Relaxed structures from a DFT study of interstitial Be at the Ga core of the 30° Shockley partial in GaSb (F-43m)

They can include metastable forms and reference structures, such as a clean host or a free molecule. Learned potentials proposed many of the starting structures, and made any amorphous part.

The defect in the dipole's cell (BeGa288Sb288, charge +2), relaxed in r2SCAN:
577
Lattice="23.1983 -21.2788 1.0439 21.9976 21.2788 -0.9209 0 0 17.3492" pbc="T T T"
Sb 13.513 10.184 -0.387
Ga 31.074 11.063 -0.309
Sb 18.599 6.64 -0.198
Sb 26.126 6.625 -0.164
Ga 21.11 7.512 -0.164
Ga 28.623 7.503 -0.22
Sb 21.081 10.17 -0.179
Sb 28.589 10.156 -0.227
Ga 23.587 11.047 -0.175
Ga 16.037 11.055 -0.249
Sb 16.066 13.721 -0.218
Ga 26.089 14.589 -0.168
Sb 23.706 3.086 -0.076
Ga 18.668 3.985 -0.124
Ga 26.201 3.97 -0.102
Sb 23.589 13.706 -0.137
Ga 18.588 14.594 -0.147
Sb 26.118 17.247 -0.086
Sb 18.657 17.255 -0.052
Ga 21.176 18.155 -0.03
Ga 23.829 0.432 0.054
Ga 16.457 0.451 0.062
Sb 14.014 -0.48 0.153
Ga 14.034 -3.144 0.309
Ga 29.068 -3.101 0.271
Sb 31.694 -7.495 0.434
Sb 34.225 -3.868 0.432
Ga 11.608 -6.828 0.506
Ga 34.211 -6.558 0.534
Sb 11.625 -4.213 0.511
Sb 9.076 -7.583 0.641
Ga 6.606 -3.128 0.771
Ga 36.766 -3.024 0.934
Sb 6.648 -0.45 0.935
Ga 4.212 0.485 1.05
Sb 44.594 -0.456 1.189
Ga 42.118 0.449 1.259
Sb 4.565 3.126 1.309
Ga 7.121 3.995 1.376
Sb 36.917 -0.382 1.502
Sb 7.179 6.656 1.482
Ga 37.314 4.036 1.631
Sb 37.35 6.678 1.673
Ga 9.715 7.506 1.695
Sb 12.356 3.047 1.833
Ga 32.358 7.566 1.809
Sb 32.34 10.204 1.834
Ga 12.254 11.103 1.753
Sb 34.85 3.133 1.904
Sb 14.806 6.638 1.863
Sb 29.885 6.63 1.938
Sb 17.306 10.179 1.933
Ga 27.337 11.037 1.95
Sb 10.363 -0.673 2.007
Ga 14.862 3.978 1.951
Ga 29.954 3.973 2.002
Sb 22.369 6.627 2.014
Ga 17.324 7.518 1.956
Ga 24.871 7.505 2.005
Sb 24.838 10.16 1.991
Ga 19.821 11.053 1.987
Sb 19.837 13.714 2.026
Sb 27.328 13.69 1.982
Ga 22.346 14.597 2.042
Sb 19.938 3.094 2.069
Sb 27.465 3.089 2.068
Ga 22.44 3.972 2.08
Sb 22.4 17.257 2.134
Ga 24.905 18.154 2.109
Sb 25.128 -0.453 2.215
Sb 32.677 -0.36 2.161
Ga 20.093 0.443 2.244
Ga 27.62 0.435 2.175
Sb 17.605 -0.448 2.292
Ga 12.731 0.44 2.266
Sb 20.261 -18.164 2.396
Ga 22.764 -17.262 2.353
Sb 22.836 -14.606 2.441
Ga 25.347 -13.717 2.447
Ga 22.832 -6.641 2.446
Sb 22.77 -3.985 2.374
Ga 17.753 -3.103 2.4
Ga 25.274 -3.107 2.378
Ga 17.844 -13.717 2.506
Sb 17.853 -11.064 2.531
Sb 25.375 -11.057 2.48
Ga 20.351 -10.179 2.482
Ga 27.892 -10.174 2.524
Sb 20.33 -7.523 2.463
Sb 27.89 -7.512 2.497
Ga 15.314 -6.662 2.543
Sb 15.271 -4.007 2.487
Sb 30.379 -3.949 2.479
Ga 32.894 -3.006 2.535
Ga 30.408 -6.616 2.577
Ga 10.335 -3.262 2.617
Be 34.837 0.725 2.628
Sb 32.94 -11.092 2.687
Ga 12.85 -10.222 2.669
Sb 12.834 -7.58 2.699
Sb 35.474 -7.495 2.739
Ga 7.823 -6.714 2.827
Sb 7.838 -4.07 2.886
Ga 38.005 -6.648 2.981
Ga 8.108 0.457 2.996
Sb 38.06 -3.983 3.076
Ga 40.607 -3.128 3.166
Sb 3.049 -0.456 3.222
Ga 0.576 0.459 3.292
Sb 40.882 -0.473 3.409
Sb 8.429 3.073 3.531
Ga 38.425 0.419 3.603
Sb 38.542 3.104 3.76
Ga 10.996 3.888 3.926
Sb 10.992 6.579 3.896
Ga 36.114 7.553 3.859
Sb 33.596 6.758 3.978
Ga 13.511 7.504 4.006
Sb 13.513 10.184 3.95
Ga 31.091 11.056 4.026
Ga 33.618 4.147 4.054
Sb 18.592 6.633 4.141
Ga 28.632 7.515 4.112
Sb 28.595 10.167 4.108
Ga 16.034 11.064 4.089
Sb 16.054 13.733 4.122
Sb 16.146 3.092 4.163
Sb 31.194 3.095 4.17
Ga 18.66 3.975 4.217
Ga 26.204 3.971 4.232
Sb 26.137 6.627 4.17
Ga 21.104 7.509 4.175
Sb 21.081 10.169 4.157
Ga 23.588 11.05 4.163
Sb 23.599 13.71 4.199
Ga 18.578 14.598 4.196
Ga 26.104 14.596 4.168
Sb 26.155 17.257 4.247
Ga 31.316 0.421 4.327
Sb 23.711 3.089 4.257
Sb 18.636 17.259 4.298
Ga 21.154 18.153 4.314
Sb 28.835 -0.45 4.379
Sb 21.389 -0.448 4.399
Ga 16.288 0.447 4.43
Ga 23.875 0.436 4.375
Sb 23.998 -18.157 4.518
Ga 26.519 -17.256 4.528
Ga 21.509 -3.103 4.533
Sb 13.787 -0.475 4.547
Ga 19.026 -17.266 4.584
Sb 26.596 -14.599 4.621
Ga 21.586 -13.719 4.617
Sb 21.604 -11.061 4.649
Ga 24.11 -10.178 4.644
Sb 24.094 -7.521 4.624
Ga 19.077 -6.646 4.633
Ga 26.606 -6.645 4.65
Sb 19.017 -3.991 4.566
Sb 26.55 -3.988 4.568
Ga 14.008 -3.125 4.65
Ga 29.059 -3.096 4.609
Sb 19.088 -14.61 4.659
Ga 29.12 -13.718 4.684
Sb 29.158 -11.053 4.707
Ga 16.605 -10.185 4.71
Sb 16.583 -7.534 4.697
Sb 14.12 -11.091 4.804
Ga 31.683 -10.171 4.828
Sb 31.701 -7.493 4.771
Sb 34.254 -3.873 4.77
Ga 11.546 -6.652 4.852
Ga 34.22 -6.557 4.87
Sb 11.52 -3.981 4.864
Sb 9.07 -7.574 4.979
Ga 34.872 0.703 4.96
Ga 6.667 -3.141 5.102
Sb 6.913 -0.474 5.213
Ga 36.819 -3.066 5.251
Ga 4.414 0.457 5.341
Sb 44.509 -0.457 5.559
Ga 42.029 0.449 5.646
Sb 4.592 3.115 5.636
Sb 37.126 -0.448 5.727
Ga 7.135 3.986 5.695
Sb 7.19 6.65 5.807
Ga 37.323 4.06 5.937
Sb 37.362 6.696 6.011
Ga 9.721 7.505 6.025
Sb 34.876 3.137 6.107
Ga 12.253 11.102 6.091
Sb 12.317 3.029 6.191
Sb 14.794 6.622 6.206
Ga 32.359 7.564 6.184
Sb 32.34 10.203 6.186
Ga 14.843 3.955 6.296
Ga 29.933 3.989 6.32
Sb 22.371 6.628 6.348
Sb 29.879 6.642 6.279
Ga 17.314 7.509 6.294
Ga 24.873 7.503 6.337
Sb 17.302 10.172 6.267
Sb 24.837 10.159 6.327
Ga 19.819 11.047 6.322
Ga 27.336 11.032 6.288
Sb 27.323 13.684 6.326
Sb 32.795 -0.359 6.415
Sb 19.943 3.095 6.403
Sb 27.452 3.089 6.41
Ga 22.444 3.972 6.414
Sb 19.839 13.709 6.358
Ga 22.349 14.596 6.374
Ga 24.915 18.159 6.432
Ga 20.117 0.443 6.54
Ga 27.587 0.433 6.539
Sb 22.409 17.256 6.461
Sb 17.638 -0.453 6.562
Sb 25.102 -0.454 6.572
Sb 20.249 -18.165 6.741
Ga 22.754 -17.261 6.697
Sb 22.768 -3.985 6.716
Ga 17.754 -3.107 6.724
Ga 25.271 -3.107 6.717
Sb 22.83 -14.605 6.781
Ga 17.854 -13.706 6.839
Ga 25.34 -13.712 6.787
Sb 25.372 -11.054 6.817
Ga 20.354 -10.175 6.823
Sb 20.329 -7.52 6.807
Sb 27.89 -7.511 6.833
Ga 22.831 -6.641 6.787
Sb 15.273 -4.012 6.806
Sb 30.381 -3.952 6.808
Ga 32.891 -2.995 6.846
Ga 12.566 0.424 6.767
Sb 17.857 -11.056 6.872
Ga 27.89 -10.173 6.864
Ga 15.32 -6.667 6.867
Ga 30.409 -6.618 6.911
Sb 32.942 -11.094 7.022
Ga 12.85 -10.227 6.97
Sb 12.837 -7.585 6.963
Sb 35.47 -7.497 7.081
Ga 10.305 -3.258 7.142
Ga 7.817 -6.724 7.172
Ga 37.998 -6.647 7.334
Sb 7.815 -4.084 7.261
Sb 38.044 -3.982 7.443
Ga 40.583 -3.114 7.518
Sb 3.103 -0.449 7.484
Ga 7.936 0.483 7.501
Ga 0.625 0.459 7.572
Sb 10.288 -0.665 7.754
Sb 40.759 -0.45 7.804
Sb 8.39 3.095 7.888
Ga 38.265 0.477 7.961
Sb 38.506 3.137 8.099
Sb 10.981 6.586 8.237
Ga 36.107 7.564 8.196
Ga 10.974 3.9 8.275
Ga 33.648 4.004 8.303
Sb 33.625 6.661 8.311
Ga 13.505 7.505 8.344
Sb 13.513 10.183 8.287
Sb 28.589 10.158 8.448
Ga 16.037 11.055 8.426
Ga 31.076 11.06 8.363
Ga 31.402 0.468 8.529
Sb 16.166 3.09 8.499
Sb 31.178 3.116 8.49
Sb 18.6 6.64 8.477
Sb 26.126 6.625 8.509
Ga 21.11 7.512 8.511
Ga 28.622 7.506 8.455
Sb 21.081 10.17 8.495
Ga 23.588 11.047 8.501
Sb 16.065 13.722 8.456
Sb 23.589 13.706 8.538
Ga 18.586 14.596 8.527
Ga 26.089 14.588 8.507
Sb 23.703 3.086 8.597
Ga 18.668 3.985 8.551
Ga 26.196 3.971 8.571
Sb 26.118 17.246 8.589
Sb 18.655 17.257 8.622
Ga 21.175 18.156 8.645
Sb 21.336 -0.449 8.746
Sb 28.908 -0.444 8.685
Ga 23.827 0.431 8.72
Ga 16.458 0.451 8.737
Sb 24.009 -18.158 8.848
Sb 14.015 -0.481 8.828
Ga 19.011 -17.268 8.925
Ga 26.529 -17.259 8.854
Sb 26.601 -14.603 8.949
Sb 19.002 -3.986 8.905
Sb 26.554 -3.983 8.903
Ga 21.496 -3.102 8.871
Ga 29.066 -3.094 8.937
Sb 19.08 -14.61 8.999
Ga 21.581 -13.722 8.957
Ga 29.127 -13.73 9.014
Sb 21.605 -11.063 8.987
Sb 29.158 -11.063 9.042
Ga 16.594 -10.186 9.049
Ga 24.111 -10.179 8.983
Sb 16.567 -7.533 9.038
Sb 24.098 -7.521 8.961
Ga 19.062 -6.643 8.973
Ga 26.61 -6.641 8.985
Ga 14.035 -3.144 8.984
Sb 14.096 -11.066 9.143
Sb 31.692 -7.5 9.109
Sb 34.223 -3.877 9.102
Ga 31.681 -10.178 9.164
Ga 11.609 -6.828 9.18
Ga 34.209 -6.562 9.209
Sb 11.625 -4.214 9.186
Sb 9.077 -7.585 9.315
Ga 6.606 -3.128 9.447
Ga 36.766 -3.043 9.607
Sb 6.648 -0.45 9.61
Ga 4.212 0.485 9.725
Sb 44.587 -0.455 9.864
Ga 42.107 0.447 9.934
Sb 4.564 3.125 9.984
Sb 36.944 -0.402 10.106
Ga 7.12 3.994 10.051
Sb 7.178 6.655 10.157
Ga 37.317 4.051 10.307
Sb 37.355 6.69 10.347
Ga 9.714 7.504 10.369
Ga 12.253 11.098 10.429
Sb 12.356 3.047 10.508
Sb 34.831 3.22 10.51
Sb 14.806 6.638 10.538
Ga 32.361 7.561 10.479
Sb 32.34 10.201 10.506
Ga 14.862 3.978 10.626
Sb 29.885 6.635 10.613
Ga 17.323 7.519 10.631
Sb 17.306 10.18 10.608
Ga 27.338 11.036 10.626
Sb 10.363 -0.674 10.683
Sb 19.939 3.094 10.744
Sb 27.459 3.09 10.741
Ga 29.945 3.98 10.679
Sb 22.37 6.627 10.689
Ga 24.872 7.503 10.68
Sb 24.839 10.16 10.666
Ga 19.821 11.053 10.661
Sb 19.836 13.714 10.699
Sb 27.329 13.689 10.657
Ga 22.345 14.597 10.716
Sb 32.52 -0.439 10.778
Ga 27.607 0.434 10.832
Ga 22.442 3.971 10.756
Sb 22.4 17.257 10.809
Ga 24.906 18.154 10.783
Sb 25.118 -0.453 10.882
Ga 12.731 0.44 10.941
Ga 20.097 0.443 10.919
Ga 22.76 -17.264 11.028
Sb 22.768 -3.985 11.048
Sb 17.608 -0.448 10.966
Sb 20.258 -18.167 11.07
Sb 22.833 -14.609 11.116
Ga 25.344 -13.722 11.122
Sb 20.329 -7.522 11.138
Ga 22.831 -6.641 11.12
Sb 30.351 -3.978 11.15
Ga 17.753 -3.103 11.075
Ga 25.271 -3.106 11.05
Ga 17.848 -13.71 11.181
Sb 17.854 -11.059 11.206
Sb 25.37 -11.063 11.155
Ga 20.352 -10.177 11.157
Ga 27.885 -10.184 11.199
Sb 27.878 -7.525 11.171
Ga 15.314 -6.663 11.218
Sb 15.271 -4.007 11.161
Ga 32.861 -3.054 11.199
Ga 12.849 -10.223 11.345
Ga 30.393 -6.638 11.251
Ga 10.335 -3.263 11.292
Ga 34.809 0.703 11.314
Sb 32.939 -11.095 11.362
Sb 12.834 -7.58 11.374
Sb 35.474 -7.501 11.413
Ga 7.824 -6.716 11.501
Sb 7.839 -4.072 11.561
Ga 38.004 -6.654 11.659
Ga 8.108 0.457 11.67
Sb 38.059 -3.991 11.753
Ga 40.605 -3.129 11.841
Sb 3.046 -0.456 11.896
Ga 0.572 0.458 11.967
Sb 40.875 -0.473 12.091
Ga 38.402 0.388 12.224
Sb 8.429 3.073 12.205
Sb 38.532 3.08 12.427
Ga 36.112 7.553 12.535
Ga 10.996 3.888 12.6
Sb 10.991 6.579 12.57
Sb 13.513 10.183 12.626
Ga 33.623 4.163 12.671
Sb 33.59 6.772 12.662
Ga 13.511 7.503 12.681
Ga 31.093 11.052 12.701
Sb 16.147 3.092 12.838
Sb 31.203 3.09 12.832
Sb 18.593 6.633 12.816
Sb 26.139 6.625 12.846
Ga 21.104 7.509 12.849
Ga 28.635 7.513 12.79
Sb 21.082 10.169 12.831
Sb 28.597 10.166 12.785
Ga 23.589 11.049 12.837
Ga 16.034 11.062 12.765
Sb 16.055 13.731 12.8
Ga 26.104 14.596 12.842
Ga 31.245 0.409 12.931
Sb 23.714 3.089 12.935
Ga 18.661 3.975 12.892
Ga 26.208 3.969 12.91
Sb 23.6 13.71 12.873
Ga 18.579 14.595 12.87
Sb 26.155 17.257 12.921
Sb 18.638 17.255 12.971
Ga 21.154 18.153 12.989
Sb 28.784 -0.459 13.053
Sb 21.392 -0.448 13.075
Ga 16.291 0.446 13.105
Ga 23.88 0.436 13.051
Sb 23.995 -18.158 13.193
Ga 26.517 -17.257 13.203
Sb 19.018 -3.991 13.241
Sb 26.54 -3.995 13.243
Ga 21.51 -3.103 13.209
Sb 13.789 -0.475 13.222
Ga 19.014 -17.274 13.255
Sb 19.083 -14.616 13.333
Sb 26.595 -14.601 13.296
Ga 21.582 -13.724 13.291
Sb 21.6 -11.065 13.323
Ga 24.107 -10.183 13.319
Sb 24.089 -7.525 13.299
Ga 26.599 -6.651 13.325
Ga 19.077 -6.646 13.308
Ga 14.008 -3.125 13.324
Ga 29.047 -3.103 13.28
Ga 29.119 -13.721 13.359
Sb 29.156 -11.057 13.381
Ga 16.605 -10.184 13.385
Sb 16.583 -7.534 13.372
Sb 31.696 -7.5 13.445
Sb 34.243 -3.882 13.438
Sb 14.12 -11.091 13.48
Ga 31.681 -10.176 13.503
Ga 11.546 -6.652 13.527
Ga 34.216 -6.567 13.543
Sb 11.521 -3.982 13.539
Sb 9.071 -7.577 13.654
Ga 6.667 -3.142 13.776
Ga 34.857 0.694 13.823
Ga 36.807 -3.078 13.926
Sb 6.913 -0.475 13.886
Ga 4.415 0.457 14.014
Sb 44.506 -0.457 14.235
Ga 42.026 0.45 14.319
Sb 4.592 3.115 14.31
Sb 37.145 -0.461 14.41
Ga 7.135 3.986 14.369
Sb 7.19 6.651 14.482
Ga 37.334 4.043 14.609
Sb 37.361 6.684 14.683
Ga 9.721 7.505 14.7
Sb 34.857 3.19 14.779
Ga 12.253 11.103 14.767
Sb 12.317 3.029 14.865
Sb 14.794 6.622 14.881
Ga 32.354 7.568 14.864
Sb 17.303 10.171 14.942
Sb 32.34 10.206 14.866
Sb 32.685 -0.396 15.045
Ga 14.843 3.954 14.971
Ga 29.953 3.976 14.994
Sb 22.372 6.628 15.023
Sb 29.881 6.633 14.956
Ga 17.314 7.508 14.968
Ga 24.874 7.503 15.012
Sb 24.837 10.158 15.002
Ga 19.82 11.046 14.997
Ga 27.337 11.032 14.963
Sb 19.841 13.708 15.033
Sb 27.323 13.684 15.001
Ga 22.35 14.595 15.048
Sb 19.944 3.094 15.079
Sb 27.463 3.089 15.088
Ga 22.445 3.972 15.09
Sb 22.409 17.256 15.135
Ga 24.915 18.159 15.106
Sb 17.64 -0.453 15.237
Ga 20.121 0.443 15.216
Ga 27.581 0.435 15.227
Sb 25.1 -0.455 15.256
Sb 20.243 -18.165 15.414
Ga 22.75 -17.262 15.371
Sb 22.767 -3.986 15.393
Ga 17.755 -3.107 15.399
Ga 25.27 -3.108 15.394
Ga 12.566 0.424 15.441
Sb 22.827 -14.606 15.455
Ga 17.851 -13.711 15.513
Ga 25.338 -13.714 15.462
Sb 17.855 -11.059 15.547
Sb 25.37 -11.056 15.492
Ga 20.353 -10.178 15.498
Ga 27.888 -10.176 15.539
Sb 20.328 -7.522 15.482
Sb 27.886 -7.515 15.508
Ga 15.32 -6.666 15.543
Ga 22.829 -6.643 15.463
Sb 15.274 -4.011 15.481
Sb 30.369 -3.958 15.482
Ga 32.885 -3.027 15.521
Ga 12.85 -10.227 15.646
Sb 12.837 -7.585 15.638
Ga 30.405 -6.623 15.585
Sb 32.942 -11.094 15.698
Sb 35.47 -7.496 15.756
Ga 7.817 -6.725 15.846
Ga 10.305 -3.257 15.816
Sb 7.815 -4.084 15.935
Ga 37.998 -6.646 16.011
Sb 38.041 -3.979 16.121
Ga 40.586 -3.121 16.192
Sb 3.104 -0.448 16.157
Ga 0.628 0.46 16.245
Ga 7.936 0.483 16.175
Sb 10.287 -0.665 16.428
Sb 40.77 -0.459 16.483
Sb 8.39 3.095 16.562
Ga 38.277 0.449 16.678
Sb 38.504 3.119 16.777
Ga 10.974 3.9 16.95
Sb 10.981 6.586 16.912
Ga 36.114 7.566 16.87
Ga 33.668 4.022 17.044
Sb 33.628 6.675 16.995
Ga 13.505 7.505 17.019
Sb 16.165 3.089 17.173
Sb 31.2 3.099 17.169
Ga 31.403 0.442 17.265
Sb 28.903 -0.454 17.375
Sb 21.338 -0.448 17.425
Ga 34.656 0.806 17.356
Sb 24.008 -18.157 17.521
Ga 26.529 -17.258 17.528
Ga 21.497 -3.102 17.547
Ga 19.008 -17.272 17.602
Sb 26.602 -14.601 17.623
Ga 21.579 -13.724 17.632
Sb 24.098 -7.522 17.636
Ga 19.063 -6.642 17.648
Sb 19.002 -3.986 17.581
Sb 26.555 -3.986 17.58
Sb 19.077 -14.614 17.673
Ga 29.128 -13.728 17.689
Sb 21.604 -11.065 17.662
Sb 29.159 -11.061 17.717
Ga 16.596 -10.185 17.724
Ga 24.11 -10.18 17.659
Sb 16.568 -7.532 17.713
Ga 26.61 -6.643 17.662
Sb 14.099 -11.065 17.817
Ga 31.682 -10.175 17.839
